According to r2SCAN+rVV10, VBr4 (Cmmm) has a max. atomic moment of 1.12 μB, a net magnetization of 0.08 T and a ferromagnetic stabilization energy relative to the lowest competing magnetic order of 2 meV per magnetic atom.

According to r2SCAN+D4, (CNCl)4(CCl4) (P-4) has a density ρ of 1.71 g/cm3 and a decomposition energy (negative if stable) of 333 meV per atom.